DFT results

LDA run on ordered Mg0.2Cd0.8S0.2Te0.8 (Cm) finished: hole effective mass mh* harmonically averaged over directions = 0.195 m_0
PBEsol run on CrNiTe2 (Imm2), (010) surface plane, 17.1 Å thick film finished: magnetic moment = 0.8 μB/atom
r2SCAN run on MoW2 (Cmme), (110) surface plane, 5.1 Å thick film (remark: doubtful: it includes the strain energy of another functional's geometry) finished: surface energy γ = 3.5 J/m²
PET-OMat-S+D3(BJ) (machine-learned potential) run on SnPtS2Se2 (P3m1), P substituting for S (next to 3 Pt), 1 in 8 finished: energy of substitution = 0.7 eV
PBEsol+D3(BJ) run on SnS2 (stannic sulfide), neutral S-on-Sn antisite in a sheet, supercell of 36 atoms finished: VBM depth below vacuum = 6.7 eV
r²SCAN+D3(BJ) run on InTe (indium(II) telluride) (P-6m2), 2D sheet, number of layers: 1 finished: cleaving energy = 0.2 J/m²
r2SCAN run on N5Sc4Y (C2/m), (100) surface plane, 14.1 Å thick film finished: VBM depth below vacuum = 3.9 eV
HSE06@PBE run on Ga3AlP2As2 (Cm), (010) surface, 6.0 Å film finished: theoretical energy gap = 1.0 eV